According to GGA-PBEsol, the (201) surface of Zr5AuIn2 (P4/mmm) has a surface energy of 1.62 J/m^2.
At the r²SCAN level, a (20-21)-oriented surface of Ru6Zr5Mg (No. 164) shows a surface energy of 2.51 J/m^2.
According to r2SCAN+rVV10, a (01-1)-oriented surface of Ga2Zn3CdAg2S8 (No. 1) has a surface energy of 0.50 J/m^2.
According to r²SCAN, a (101)-oriented surface of Ti2Si3 (No. 69) has a surface energy of 1.46 J/m^2.